DFT results

[scalar-relativistic Hartree-Fock] Cl + Rb system (two neutral atoms in free space), lowest state found, referenced to the free atoms (remark: not checked against measurements): two-body interaction energy at 0.2 Å separation = 11530.4 eV, two-body interaction energy at 0.25 Å separation = 7061.3 eV, two-body interaction energy at 0.3 Å separation = 4605.0 eV, two-body interaction energy at 0.35 Å separation = 3181.7 eV, two-body interaction energy at 0.4 Å separation = 2303.4 eV, two-body interaction energy at 0.45 Å separation = 1687.6 eV
[scalar-relativistic LDA] Sr + Ag system (two neutral atoms in free space), lowest state found, referenced to the free atoms (remark: not checked against measurements): two-body interaction energy at 0.3 Å separation = 10600.3 eV, two-body interaction energy at 0.35 Å separation = 7218.4 eV, two-body interaction energy at 0.4 Å separation = 5100.8 eV, two-body interaction energy at 0.45 Å separation = 3585.2 eV, two-body interaction energy at 0.5 Å separation = 2594.1 eV, two-body interaction energy at 0.6 Å separation = 1472.3 eV
[scalar-relativistic Hartree-Fock] an isolated pair of neutral Mg and Fe atoms, lowest electronic state found, relative to the separate atoms (remark: not checked against measurements): two-body interaction energy at 0.45 Å separation = 859.9 eV, two-body interaction energy at 0.5 Å separation = 632.0 eV, two-body interaction energy at 0.6 Å separation = 369.1 eV, two-body interaction energy at 0.7 Å separation = 233.3 eV, two-body interaction energy at 0.8 Å separation = 151.0 eV, two-body interaction energy at 0.9 Å separation = 96.48 eV
[scalar-relativistic MP2] B + Te system (two neutral atoms in free space), lowest state found, referenced to the free atoms (remark: not checked against measurements): two-body interaction energy at 0.45 Å separation = 773.6 eV, two-body interaction energy at 0.5 Å separation = 582.6 eV, two-body interaction energy at 0.6 Å separation = 336.5 eV, two-body interaction energy at 0.7 Å separation = 201.0 eV, two-body interaction energy at 0.8 Å separation = 125.1 eV, two-body interaction energy at 0.9 Å separation = 80.39 eV
[scalar-relativistic CCSD(T)] Mg + Cr system (two neutral atoms in free space), lowest state found, referenced to the free atoms (remark: not checked against measurements): two-body interaction energy at 0.15 Å separation = 9997.2 eV, two-body interaction energy at 0.2 Å separation = 5701.1 eV, two-body interaction energy at 0.25 Å separation = 3589.1 eV, two-body interaction energy at 0.3 Å separation = 2443.5 eV, two-body interaction energy at 0.35 Å separation = 1685.4 eV, two-body interaction energy at 0.4 Å separation = 1168.0 eV
[scalar-relativistic Hartree-Fock] K + Te system (two neutral atoms in free space), lowest state found, referenced to the free atoms (remark: not checked against measurements): two-body interaction energy at 1.2 Å separation = 88.88 eV, two-body interaction energy at 1.3 Å separation = 61.60 eV, two-body interaction energy at 1.4 Å separation = 42.91 eV, two-body interaction energy at 1.5 Å separation = 30.25 eV, two-body interaction energy at 1.6 Å separation = 21.68 eV, two-body interaction energy at 1.8 Å separation = 11.55 eV
[scalar-relativistic PBE0] Tc + Ir system (two neutral atoms in free space), lowest state found, referenced to the free atoms (remark: not checked against measurements): two-body interaction energy at 0.8 Å separation = 671.8 eV, two-body interaction energy at 0.9 Å separation = 395.6 eV, two-body interaction energy at 1 Å separation = 235.8 eV
[scalar-relativistic ωB97M-V] Ni + Hf system (two neutral atoms in free space), lowest state found, referenced to the free atoms (remark: not checked against measurements): two-body interaction energy at 0.7 Å separation = 698.1 eV, two-body interaction energy at 0.8 Å separation = 386.1 eV, two-body interaction energy at 0.9 Å separation = 221.4 eV
[scalar-relativistic r²SCAN] He + Cd system (two neutral atoms in free space), lowest state found, referenced to the free atoms (remark: not checked against measurements): two-body interaction energy at 2.2 Å separation = 0.492 eV, two-body interaction energy at 2.4 Å separation = 0.293 eV, two-body interaction energy at 2.6 Å separation = 0.175 eV, two-body interaction energy at 2.8 Å separation = 0.105 eV, two-body interaction energy at 3 Å separation = 0.063 eV, two-body interaction energy at 3.25 Å separation = 0.033 eV
[scalar-relativistic r²SCAN] Cr + Hg system (two neutral atoms in free space), lowest state found, referenced to the free atoms (remark: not checked against measurements): two-body interaction energy at 0.7 Å separation = 755.9 eV, two-body interaction energy at 0.8 Å separation = 442.6 eV, two-body interaction energy at 0.9 Å separation = 271.0 eV, two-body interaction energy at 1 Å separation = 171.8 eV, two-body interaction energy at 1.1 Å separation = 112.0 eV, two-body interaction energy at 1.2 Å separation = 75.10 eV
[scalar-relativistic Hartree-Fock] Zr + La system (two neutral atoms in free space), lowest state found, referenced to the free atoms (remark: not checked against measurements): two-body interaction energy at 0.8 Å separation = 643.7 eV, two-body interaction energy at 0.9 Å separation = 415.4 eV, two-body interaction energy at 1 Å separation = 276.9 eV, two-body interaction energy at 1.1 Å separation = 187.1 eV, two-body interaction energy at 1.2 Å separation = 126.7 eV, two-body interaction energy at 1.3 Å separation = 85.93 eV
[scalar-relativistic CCSD(T)] C + Rb system (two neutral atoms in free space), lowest state found, referenced to the free atoms (remark: not checked against measurements): two-body interaction energy at 0.4 Å separation = 935.0 eV, two-body interaction energy at 0.45 Å separation = 677.8 eV, two-body interaction energy at 0.5 Å separation = 504.2 eV, two-body interaction energy at 0.6 Å separation = 298.6 eV, two-body interaction energy at 0.7 Å separation = 186.6 eV, two-body interaction energy at 0.8 Å separation = 117.2 eV
[scalar-relativistic ωB97M-V] an isolated pair of neutral Na and Nb atoms, lowest electronic state found, relative to the separate atoms (remark: not checked against measurements): two-body interaction energy at 0.5 Å separation = 923.9 eV, two-body interaction energy at 0.6 Å separation = 511.7 eV, two-body interaction energy at 0.7 Å separation = 296.4 eV, two-body interaction energy at 0.8 Å separation = 183.6 eV, two-body interaction energy at 0.9 Å separation = 120.6 eV, two-body interaction energy at 1 Å separation = 82.27 eV
[scalar-relativistic Hartree-Fock] Al + Sc system (two neutral atoms in free space), lowest state found, referenced to the free atoms (remark: not checked against measurements): two-body interaction energy at 1.6 Å separation = 9.197 eV, two-body interaction energy at 1.8 Å separation = 4.830 eV, two-body interaction energy at 2 Å separation = 2.319 eV, two-body interaction energy at 2.2 Å separation = 0.969 eV, two-body interaction energy at 2.4 Å separation = 0.315 eV
[scalar-relativistic PBE0] Al + K system (two neutral atoms in free space), lowest state found, referenced to the free atoms (remark: not checked against measurements): two-body interaction energy at 0.125 Å separation = 12265.0 eV, two-body interaction energy at 0.15 Å separation = 8945.1 eV, two-body interaction energy at 0.2 Å separation = 5159.9 eV, two-body interaction energy at 0.25 Å separation = 3241.4 eV, two-body interaction energy at 0.3 Å separation = 2196.0 eV, two-body interaction energy at 0.35 Å separation = 1586.7 eV
[scalar-relativistic ωB97M-V] Nb + Sn system (two neutral atoms in free space), lowest state found, referenced to the free atoms (remark: not checked against measurements): two-body interaction energy at 0.8 Å separation = 593.6 eV, two-body interaction energy at 0.9 Å separation = 365.8 eV, two-body interaction energy at 1 Å separation = 235.4 eV, two-body interaction energy at 1.1 Å separation = 155.9 eV, two-body interaction energy at 1.2 Å separation = 104.6 eV, two-body interaction energy at 1.3 Å separation = 70.36 eV
[scalar-relativistic ωB97M-V] He + Sn system (two neutral atoms in free space), lowest state found, referenced to the free atoms (remark: not checked against measurements): two-body interaction energy at 0.35 Å separation = 604.3 eV, two-body interaction energy at 0.4 Å separation = 427.6 eV, two-body interaction energy at 0.45 Å separation = 311.1 eV, two-body interaction energy at 0.5 Å separation = 232.6 eV, two-body interaction energy at 0.6 Å separation = 139.0 eV, two-body interaction energy at 0.7 Å separation = 87.56 eV
[scalar-relativistic Hartree-Fock] Ne + V system (two neutral atoms in free space), lowest state found, referenced to the free atoms (remark: not checked against measurements): two-body interaction energy at 0.9 Å separation = 72.53 eV, two-body interaction energy at 1 Å separation = 49.67 eV, two-body interaction energy at 1.1 Å separation = 32.89 eV, two-body interaction energy at 1.2 Å separation = 21.40 eV, two-body interaction energy at 1.3 Å separation = 13.87 eV, two-body interaction energy at 1.4 Å separation = 8.873 eV
[scalar-relativistic Hartree-Fock] Co + In system (two neutral atoms in free space), lowest state found, referenced to the free atoms (remark: not checked against measurements): two-body interaction energy at 2.2 Å separation = 1.636 eV
[scalar-relativistic CCSD(T)] an isolated pair of neutral Cr and As atoms, lowest electronic state found, relative to the separate atoms (remark: not checked against measurements; less sure, as one determinant describes the pair poorly): two-body interaction energy at 1.4 Å separation = 16.70 eV
[scalar-relativistic LDA] Na + Ru system (two neutral atoms in free space), lowest state found, referenced to the free atoms (remark: not checked against measurements): two-body interaction energy at 0.5 Å separation = 948.8 eV, two-body interaction energy at 0.6 Å separation = 521.3 eV, two-body interaction energy at 0.7 Å separation = 308.2 eV, two-body interaction energy at 0.8 Å separation = 192.0 eV, two-body interaction energy at 0.9 Å separation = 123.3 eV, two-body interaction energy at 1 Å separation = 79.42 eV
[scalar-relativistic LDA] K + Sr system (two neutral atoms in free space), lowest state found, referenced to the free atoms (remark: not checked against measurements): two-body interaction energy at 2 Å separation = 5.529 eV, two-body interaction energy at 2.2 Å separation = 3.336 eV, two-body interaction energy at 2.4 Å separation = 2.166 eV, two-body interaction energy at 2.6 Å separation = 1.486 eV, two-body interaction energy at 2.8 Å separation = 1.048 eV, two-body interaction energy at 3 Å separation = 0.647 eV
[scalar-relativistic PBE0] Be + Ne system (two neutral atoms in free space), lowest state found, referenced to the free atoms (remark: not checked against measurements): two-body interaction energy at 2 Å separation = 0.580 eV, two-body interaction energy at 2.2 Å separation = 0.364 eV, two-body interaction energy at 2.4 Å separation = 0.218 eV, two-body interaction energy at 2.6 Å separation = 0.123 eV, two-body interaction energy at 2.8 Å separation = 0.065 eV, two-body interaction energy at 3 Å separation = 0.032 eV
[scalar-relativistic CCSD(T)] W + Bi system (two neutral atoms in free space), lowest state found, referenced to the free atoms (remark: not checked against measurements; lacks spin-orbit coupling, which matters here): two-body interaction energy at 2.2 Å separation = -0.933 eV, two-body interaction energy at 2.4 Å separation = -2.133 eV
[scalar-relativistic PBE0] Sr + Xe system (two neutral atoms in free space), lowest state found, referenced to the free atoms (remark: not checked against measurements): two-body interaction energy at 3.75 Å separation = 0.126 eV, two-body interaction energy at 4 Å separation = 0.068 eV, two-body interaction energy at 4.4 Å separation = 0.017 eV
[scalar-relativistic r²SCAN] Ni + Ag system (two neutral atoms in free space), lowest state found, referenced to the free atoms (remark: not checked against measurements): two-body interaction energy at 2.2 Å separation = -1.616 eV
[scalar-relativistic PBE0] Kr + Tl system (two neutral atoms in free space), lowest state found, referenced to the free atoms (remark: not checked against measurements): two-body interaction energy at 0.35 Å separation = 9951.6 eV, two-body interaction energy at 0.4 Å separation = 6876.0 eV, two-body interaction energy at 0.45 Å separation = 4846.2 eV, two-body interaction energy at 0.5 Å separation = 3450.9 eV, two-body interaction energy at 0.6 Å separation = 1867.1 eV, two-body interaction energy at 0.7 Å separation = 1094.2 eV
[scalar-relativistic Hartree-Fock] an isolated pair of neutral Be and Sc atoms, lowest electronic state found, relative to the separate atoms (remark: not checked against measurements): two-body interaction energy at 1.3 Å separation = 9.498 eV, two-body interaction energy at 1.4 Å separation = 7.380 eV, two-body interaction energy at 1.5 Å separation = 5.494 eV, two-body interaction energy at 1.6 Å separation = 4.156 eV, two-body interaction energy at 1.8 Å separation = 2.530 eV, two-body interaction energy at 2 Å separation = 1.415 eV
[scalar-relativistic r²SCAN] Al + P system (two neutral atoms in free space), lowest state found, referenced to the free atoms (remark: not checked against measurements): two-body interaction energy at 1.5 Å separation = 5.485 eV, two-body interaction energy at 1.6 Å separation = 2.539 eV, two-body interaction energy at 1.8 Å separation = -0.580 eV, two-body interaction energy at 2 Å separation = -2.081 eV
[scalar-relativistic Hartree-Fock] I + Pt system (two neutral atoms in free space), lowest state found, referenced to the free atoms (remark: not checked against measurements; lacks spin-orbit coupling, which matters here): two-body interaction energy at 2 Å separation = 2.250 eV, two-body interaction energy at 2.2 Å separation = -0.340 eV
[scalar-relativistic PBE0] B + Br system (two neutral atoms in free space), lowest state found, referenced to the free atoms (remark: not checked against measurements): two-body interaction energy at 1.5 Å separation = -2.067 eV, two-body interaction energy at 1.6 Å separation = -3.431 eV
[scalar-relativistic CCSD(T)] Xe + Au system (two neutral atoms in free space), lowest state found, referenced to the free atoms (remark: not checked against measurements): two-body interaction energy at 1.2 Å separation = 148.8 eV, two-body interaction energy at 1.3 Å separation = 96.65 eV, two-body interaction energy at 1.4 Å separation = 63.33 eV, two-body interaction energy at 1.5 Å separation = 41.70 eV, two-body interaction energy at 1.6 Å separation = 27.49 eV, two-body interaction energy at 1.8 Å separation = 11.80 eV